According to PBEsol on HSE06 geometries, a manganese–vacancy defect pair (MnGa–VN) in wurtzite GaN (charge 0, spin 5/2, about Cs symmetry, nucleus: Ga with 4 N at 1.92 to 1.97 Å, 3.25 Å from the atom with the most spin, mean of 2 alike) has a ⁶⁹Ga nuclear quadrupole coupling eQV_zz/h of -7.43 MHz and an integrated spin magnetization in the atom's Voronoi volume of 0.009 electrons. At the DD-PBE0 on HSE06 geometries level, F on O's site next to Mg on Ga's site in beta-Ga2O3 (space group C2/m) (charge +1, spin 1/2, on the O site with 3 Ga at a mean 1.91 Å and the Ga site with 6 O at a mean 2.00 Å, about C1 symmetry, nucleus: Ga with 4 O at 1.80 to 1.92 Å, 1.92 Å from the atom with the most spin) shows a ⁶⁹Ga nuclear quadrupole coupling eQV_zz/h of 34.1 MHz and an integrated spin magnetization in the atom's Voronoi volume of -0.005 electrons.